DFT results

tin silicide SnSi5 (space group I-4m2)
functional: WC
volume: 22.1 Å³ per atom

schiavinatoite (BNbO4)
functional: r2SCAN
lattice constant a: 6.238 Å
lattice constant c: 5.474 Å
density: 5.229 g/cm³
mean distance to the nearest neighbour: 1.564 Å
measured: a = 6.214, c = 5.476 Å (zircon type), density = 5.27 g/cm³ (zircon type, X-ray density)

MAX-phase Mo2GaC, -2.4% biaxial strain in the (11-20) plane
functional: PET-OMat-S (machine-learned potential)
volume: 13.1 Å³ per atom

2H-germanium carbide, started as wurtzite
functional: r2SCAN
volume: 11.9 Å³ per atom

sodium bismuth tin oxide NaBiSn2O6 (space group P4mm)
functional: PBE
electron effective mass: 0.33 electron masses

AuAgPb3 intermetallic (space group C2), -1.5% uniaxial strain along [001]
functional: PBEsol
volume: 25.1 Å³ per atom

ordered In1.5Al0.5O3 (space group R3)
functional: SevenNet-l3i5+D3(BJ) (machine-learned potential)
volume: 11.7 Å³ per atom

TlBPAs (space group R3m), on the lattice of InBPAs
functional: PBEsol
mean distance to the nearest neighbour: 2.132 Å
mean distance from the Tl site to its 4 nearest neighbours: 2.516 Å

tin silicide SnSi11 (space group C222)
functional: SevenNet-0 (machine-learned potential)
volume: 16.4 Å³ per atom

B20 MnSi (space group P213), +0.5% biaxial strain in the (001) plane
functional: PBEsol
magnetic moment: 0.47 μB per atom
measured: unstrained MnSi (B20, P213): saturation moment per atom = 0.2 μB (spontaneous moment per Mn; helimagnetic in zero field)

ordered NbAs0.5P0.5 (space group Pc), -1.5% biaxial strain in the (001) plane
functional: PBE
energy relative to the unstrained cell: 8.249 meV/atom
mean in-plane stress, positive in tension: -5.029 GPa

Ag3Cu3Sn2 (space group Pm), +2% uniaxial strain along [100]
functional: PBE
lattice constant a: 5.043 Å
lattice constant b: 4.492 Å
lattice constant c: 6.085 Å
density: 9.059 g/cm³
mean distance to the nearest neighbour: 2.736 Å
shortest distance from Ag to its first shell of neighbours: 2.738 Å